DFT results

r2SCAN ΔSCF on r2SCAN+rVV10 geometries predicts that a surface Hf atom (bonded to 4 F and 4 O; 2.2 Å below the adsorbate-free surface's top heavy atom; one of 2 alike) beside reacted HfI4 (split into HfI3 (on F) and I (on Hf)) on HfO2(-111) (monoclinic, fluorinated, F coverage 18.3 nm⁻²) (at a coverage of 0.76/nm²) (remark: its lab check passed, but had no case like this; the surface is metastable, as it has a lower form; its calibration, in a metal, may not carry over; other products may be lower; less sure, as electrons probably drifted into a level that the hole pulls down; less sure for a transition metal in a compound) has a BE(Hf 4f7/2) relative to E_vac of the surface prior to adsorption (single-line experimental calibration) of 24.60 eV.